First-principles data

crystal	symmetry	method	remark	ions' part of the Pockels coefficient (r33) [pm/V]	ions' part of the Pockels coefficient (r51) [pm/V]	ions' part of the Pockels coefficient (r13) [pm/V]
Ba4BiPO	I4mm	r²SCAN and r²SCAN+rVV10	signs depend on the cell's orientation	-2.48	3.69	2.75